According to SevenNet-0 (machine-learned potential), Au2 Co1 In1 (space group Pmmm) has an enthalpy of formation of 0.11 eV per atom. According to hybrid DFT (HSE06), ordered Zn0.25Hg0.75S (space group R3m) has an enthalpy of formation of -0.37 eV per atom. At the hybrid DFT (HSE06) level, Bi1 P1 W1 (space group I4/mmm) (remark: doubtful: it includes the strain energy of another functional's geometry) shows an enthalpy of formation of 0.00 eV per atom. According to DFT (PBEsol), Au2CuTiTe4 (space group I-42m) has an enthalpy of formation of -0.10 eV per atom. At the MACE-MPA-0 (machine-learned potential) level, Ag2AuAl (space group P4/mmm) shows an enthalpy of formation of -0.06 eV per atom. According to DFT (r2SCAN), HfPt6Ag (space group Cmmm) (Cmmm order) has an enthalpy of formation of -0.58 eV per atom. According to DFT (r2SCAN), Ag2 Al1 Ca1 Se4 (space group I222) has an enthalpy of formation of -0.91 eV per atom. According to PET-OMat-S (machine-learned potential), InGaAs2 (space group P3m1) has an enthalpy of formation of -0.25 eV per atom. At the SevenNet-0 (machine-learned potential) level, ordered CdW0.5Mo0.5N2 (space group P-6m2) (remark: doubtful: it relaxed to a cell whose proportions differ from the given one's by over 8%) shows an enthalpy of formation of 0.02 eV per atom. According to SevenNet-l3i5 (machine-learned potential), Pd2NiSn (space group P4/mmm) has an enthalpy of formation of -0.39 eV per atom. At the DFT (PBEsol) level, Cu3 Li1 (space group Pm-3m) shows an enthalpy of formation of -0.01 eV per atom. At the DFT (PBEsol) level, Ir2 Pd1 Pt1 (space group P4/mmm) shows an enthalpy of formation of 0.14 eV per atom. According to TM, Ti5N4 (space group I4/m) (remark: doubtful: it includes the strain energy of another functional's geometry) has an enthalpy of formation of -1.72 eV per atom. According to MS0, Ba2 Ir1 Pt1 Se6 (space group Fm-3m) has an enthalpy of formation of -0.67 eV per atom. According to DFT (r2SCAN), In4 Se4 Sn1 (space group Pa-3) has an enthalpy of formation of -0.61 eV per atom. At the OFR2 level, Al1 B3 N4 (space group R3m) (remark: doubtful: it includes the strain energy of another functional's geometry) shows an enthalpy of formation of -1.11 eV per atom. At the DFT (LDA) level, As1 Sc4 Sn1 Te2 (space group P2/m) (remark: doubtful: it includes the strain energy of another functional's geometry) shows an enthalpy of formation of -1.18 eV per atom. According to hybrid DFT (HSE06), Ni5AuCu4Bi2 (space group Cm) has an enthalpy of formation of 0.11 eV per atom. At the PET-OMat-S (machine-learned potential) level, ordered BeHgSe1.5Te0.5 (space group Cm) shows an enthalpy of formation of -0.31 eV per atom. According to SevenNet-0 (machine-learned potential), Ba1 F1 Sc1 Sn1 (space group P4/nmm) (remark: doubtful: it relaxed to a cell whose proportions differ from the given one's by over 8%) has an enthalpy of formation of -1.79 eV per atom. At the DFT (PBEsol) level, Ag3 Co1 Cu4 (space group P2/m) shows an enthalpy of formation of 0.21 eV per atom. At the DFT (PBEsol) level, Cu1 La3 Se7 Ti1 (space group P63) shows an enthalpy of formation of -1.57 eV per atom. At the MS1 level, ordered PbSi0.25Ge0.75 (space group R3m) shows an enthalpy of formation of 0.33 eV per atom. According to TM, Ba3Ga3Si2SbO14 (space group P321) (remark: doubtful: it includes the strain energy of another functional's geometry) has an enthalpy of formation of -2.58 eV per atom.